the third transition state in the aqueous cleavage of the Y-O bond of YF2(H2O)-OY(OH)2(H2O) (a cluster model of Y2O3) by HF2⁻, 3 further explicit waters, etchant at 1 mol/L, a path on which the metal first binds the new group; at this point: Y-O breaks by ωB97M-V/SMD//B3LYP-D4 => Wiberg bond order (WBO) of the yttrium–oxygen bond to the leaving group 0.10
intermediate in the aqueous cleavage of the Y-O bond of Y(OH)2(H2O)-OSi(OH)3 (a cluster model of a silicate of Y) by H2O2 (keeping its O-O bond), 3 further explicit waters, etchant at 1 mol/L, a path on which the metal first binds the new group; at this point: with the bond whole and a new group other than water on the metal by ωB97M-V/SMD//B3LYP-D4 => Wiberg bond order (WBO) of the yttrium–oxygen bond to the leaving group 0.46, IAO partial charge of the central Y 1.41 e, IAO atomic charge on the departing O atom -1.01 e